First-principles data

V6CrGe in Pm-3, -1.2% uniaxial strain along [001] by DFT (PBEsol) -> density of states within about 0.2 eV of the Fermi level 0.834 states/eV per atom, energy relative to the unstrained cell 1.767 meV/atom, uniaxial stress, positive in tension -3.484 GPa
Ca3Y in Cmmm, at 2 GPa by r2SCAN meta-GGA -> density of states within about 0.2 eV of the Fermi level 1.583 states/eV per atom, mean Fermi velocity 1.850 10⁵ m/s
Fe<sub>2</sub>Co in P-3m1 by DFT (PBEsol) -> density of states within about 0.2 eV of the Fermi level 0.710 states/eV per atom, mean Fermi velocity 3.877 10⁵ m/s, spin polarisation near the Fermi level -44.29 %, largest spin moment on one atom 2.500 μB, magnetocrystalline anisotropy (positive for an easy axis) 0.075 meV/atom, magnetocrystalline anisotropy per volume (positive for an easy axis) 1.094 MJ/m³
V<sub>4</sub>Mn in R-3m by DFT (PBEsol) -> density of states within about 0.2 eV of the Fermi level 1.081 states/eV per atom
Ti<sub>5</sub>Co<sub>4</sub>Al in P4/mmm, -3% biaxial (110) strain at constant perpendicular cell length by r2SCAN meta-GGA (remark: doubtful) -> density of states within about 0.2 eV of the Fermi level 0.672 states/eV per atom, spin polarisation near the Fermi level 43.10 %
Hf<sub>2</sub>Co<sub>2</sub>SiGe<sub>3</sub> in Amm2 by mBEEF -> density of states within about 0.2 eV of the Fermi level 0.418 states/eV per atom
Hf<sub>2</sub>CrRh in P4/mmm by DFT-LDA -> density of states within about 0.2 eV of the Fermi level 0.851 states/eV per atom, mean Fermi velocity 2.946 10⁵ m/s, largest spin moment on one atom 0.000 μB
Ti<sub>4</sub>IrNi<sub>3</sub> in R-3m, -1.6% equibiaxial strain in (0001) by r2SCAN+rVV10 -> density of states within about 0.2 eV of the Fermi level 1.086 states/eV per atom, energy relative to the unstrained cell 5.452 meV/atom, mean in-plane stress, positive in tension -4.138 GPa
YHfPt<sub>2</sub> in P4/mmm by rev-vdW-DF2 (remark: doubtful) -> density of states within about 0.2 eV of the Fermi level 0.774 states/eV per atom
Pt<sub>3</sub>TeS<sub>3</sub>Se<sub>2</sub> in P3m1, -2% equibiaxial strain in (0001) by DFT-LDA -> density of states within about 0.2 eV of the Fermi level 0.179 states/eV per atom
Ti<sub>2</sub>Mo<sub>5</sub>Co in Pmmm, ε_[100] = +2%, uniaxial by HSEsol -> density of states within about 0.2 eV of the Fermi level 0.547 states/eV per atom, spin polarisation near the Fermi level 20.15 %, largest spin moment on one atom 1.802 μB
Nb3W5 in Im-3m by AM05 -> density of states within about 0.2 eV of the Fermi level 0.472 states/eV per atom
Ti<sub>3</sub>NbFe<sub>2</sub> in P4/mmm by r2SCAN+SOC -> density of states within about 0.2 eV of the Fermi level 0.534 states/eV per atom
Zr<sub>2</sub>IrRu<sub>3</sub> in R-3m by r2SCAN meta-GGA -> density of states within about 0.2 eV of the Fermi level 1.068 states/eV per atom
BiTaS<sub>4</sub> in C2/m by rev-vdW-DF2 -> density of states within about 0.2 eV of the Fermi level 0.099 states/eV per atom
Co3Ni3Ge2Si2 in Cm by HSE06 hybrid DFT -> density of states within about 0.2 eV of the Fermi level 0.447 states/eV per atom
Mn6Cu2In in Immm by DFT (PBEsol) (remark: not the ground state; doubtful) -> density of states within about 0.2 eV of the Fermi level 0.790 states/eV per atom, shear modulus (Hill average) 97.19 GPa, Young's modulus (Hill average) 253.2 GPa, Poisson's ratio (Hill average) 0.302, longitudinal speed of sound in a polycrystal 6.159 km/s, transverse speed of sound in a polycrystal 3.278 km/s
ScSbSTe2 in Cm by DFT (PBEsol) -> density of states within about 0.2 eV of the Fermi level 0.223 states/eV per atom
TiAuNiGa in F-43m by AM05 -> density of states within about 0.2 eV of the Fermi level 0.606 states/eV per atom, mean Fermi velocity 3.915 10⁵ m/s
HfWSe4 in P2/m, +1.5% biaxial strain in the (001) plane by r2SCAN+rVV10 -> density of states within about 0.2 eV of the Fermi level 0.555 states/eV per atom, energy relative to the unstrained cell 4.674 meV/atom, mean in-plane stress, positive in tension 2.131 GPa
Nb<sub>4</sub>VCo<sub>5</sub> in P4/mmm by r2SCAN meta-GGA -> density of states within about 0.2 eV of the Fermi level 1.008 states/eV per atom
Na2CuSnCl6 in R3 by LAK -> density of states within about 0.2 eV of the Fermi level 0.207 states/eV per atom
VAu5Ag2 in I4/mmm by HSE06 hybrid DFT -> density of states within about 0.2 eV of the Fermi level 0.260 states/eV per atom, spin polarisation near the Fermi level 7.33 %, largest spin moment on one atom 2.569 μB
PbZnTe<sub>2</sub> in P3m1, in the unit cell of HgZnTe<sub>2</sub> by MS2 -> density of states within about 0.2 eV of the Fermi level 0.135 states/eV per atom
Ta5W in P-3m1 by BEEF-vdW -> density of states within about 0.2 eV of the Fermi level 1.177 states/eV per atom
WNiP in P-62m, ε_[0001] = -1.2%, uniaxial by r2SCAN meta-GGA -> density of states within about 0.2 eV of the Fermi level 0.668 states/eV per atom, energy relative to the unstrained cell 1.126 meV/atom, uniaxial stress, positive in tension -2.530 GPa
CoNiAs in P-62m by HSE06 hybrid DFT -> density of states within about 0.2 eV of the Fermi level 0.272 states/eV per atom
Fe<sub>2</sub>PdAl<sub>2</sub>B<sub>2</sub> in Cmmm, -2.4% biaxial (001) strain at constant perpendicular cell length by HISS -> density of states within about 0.2 eV of the Fermi level 0.157 states/eV per atom, spin polarisation near the Fermi level -2.41 %, largest spin moment on one atom 2.059 μB
Pd<sub>2</sub>CuSn<sub>4</sub> in R-3m by HSE06 hybrid DFT -> density of states within about 0.2 eV of the Fermi level 0.292 states/eV per atom, shear modulus (Hill average) 34.45 GPa, Young's modulus (Hill average) 91.51 GPa, elastic constant C11 125.1 GPa, elastic constant C12 71.02 GPa, elastic constant C13 66.05 GPa
TaIrCoCu in F-43m by MS-PBEl -> density of states within about 0.2 eV of the Fermi level 0.320 states/eV per atom, mean Fermi velocity 3.005 10⁵ m/s
Ag7Al in Fmmm, +1.5% shear strain between [010] and [100] by HSE06 hybrid DFT -> density of states within about 0.2 eV of the Fermi level 0.216 states/eV per atom, energy relative to the unstrained cell 0.561 meV/atom, shear stress 0.684 GPa
Nb<sub>2</sub>Ti<sub>3</sub>V<sub>4</sub> in P-3m1, +1% equibiaxial strain in (0001) by HSE06 hybrid DFT -> density of states within about 0.2 eV of the Fermi level 0.658 states/eV per atom, energy relative to the unstrained cell 2.875 meV/atom, mean in-plane stress, positive in tension 2.938 GPa